{"formula": "InSiSe3", "sg": "P-31m", "xc": "rev-vdW-DF2", "net magnetization [μB per atom]": 0.00}